DFT results

| formula | system | method | net Hirshfeld charge on the W atom [e] | least positive Hirshfeld charge on one trifluorophosphine ligand [e] | most positive Hirshfeld charge on one trifluorophosphine ligand [e] | spin population (Hirshfeld) of the tungsten atom | lowest Hirshfeld spin population on one trifluorophosphine ligand | highest Hirshfeld spin population on one trifluorophosphine ligand |
|---|---|---|---|---|---|---|---|---|
| gaseous W(PF3)4⁺ | doublet, cation of: tetrakis(trifluorophosphine)tungsten | ωB97X-D3(BJ) | 0.20 | 0.19 | 0.21 | 0.73 | 0.02 | 0.11 |